Computed values

formula & space group & system & method & remark & result \\
\hline
orthorhombic ZrVP(001) surface & Pnma & 7.8 Å film & DFT (LDA) & - & DOS within ~0.2 eV of E$_F$ 0.838 states/eV per atom \\
rhombohedral Hf$_4$C$_3$N(11$\bar{2}$0) surface & R$\bar{3}$m & 6.6 Å film & DFT (LDA) & - & DOS within ~0.2 eV of E$_F$ 0.334 states/eV per atom \\
VS & Pnma & (001) surface, 8.6 Å film & DFT-PBEsol & - & DOS within ~0.2 eV of E$_F$ 0.895 states/eV per atom \\
Pd & - & (10-10) film, about 9 Å thick & DFT (LDA) & - & DOS within ~0.2 eV of E$_F$ 1.673 states/eV per atom \\
TaInS2 & P-6m2 & (11-20) surface, 10.0 Å film & DFT-PBE & doubtful & DOS within ~0.2 eV of E$_F$ 0.424 states/eV per atom \\
WGeSi & - & film, in (100) orientation,, about 8 Å thick, with Pt for the outermost Ge & DFT-PBEsol & - & DOS within ~0.2 eV of E$_F$ 0.736 states/eV per atom \\
Zr2Si & I4/mcm & - & RPBE & - & DOS within ~0.2 eV of E$_F$ 0.527 states/eV per atom \\
Hf2Ge & I4/mcm & (101) surface, 8.2 Å film & DFT-PBEsol & - & DOS within ~0.2 eV of E$_F$ 0.721 states/eV per atom \\
orthorhombic Ni$_2$GeSi(110) surface & Pmm2 & 6.9 Å film & DFT-PBE & - & DOS within ~0.2 eV of E$_F$ 0.373 states/eV per atom \\
orthorhombic PtNiGe$_2$(010) surface & Pmn2$_1$ & 16.7 Å film & DFT-PBE & - & DOS within ~0.2 eV of E$_F$ 0.422 states/eV per atom \\
TaNb3V2C6 & C2/m & (100) surface, 4.6 Å film & DFT-PBEsol & - & DOS within ~0.2 eV of E$_F$ 0.675 states/eV per atom \\
NiSi (nickel monosilicide) & - & film, in (001) orientation,, about 11 Å thick, with Co for the outermost Ni & DFT-PBE & - & DOS within ~0.2 eV of E$_F$ 0.376 states/eV per atom \\
beta-MgPd3 & Pm-3m & (111) surface, 6.8 Å film & WC & - & DOS within ~0.2 eV of E$_F$ 1.104 states/eV per atom \\
hexagonal Re$_2$C(10$\bar{1}$0) surface & P6$_3$/mmc & 9.9 Å film & DFT-PBEsol & - & DOS within ~0.2 eV of E$_F$ 0.492 states/eV per atom \\
orthorhombic HfMoN$_2$(100) surface & Pnnm & 7.5 Å film & DFT (LDA) & - & DOS within ~0.2 eV of E$_F$ 0.700 states/eV per atom \\
NaCl-type lutetium bismuthide & - & - & DFT (LDA) & - & DOS within ~0.2 eV of E$_F$ 0.152 states/eV per atom; average band velocity magnitude at E$_F$ 7.514 10⁵ m/s \\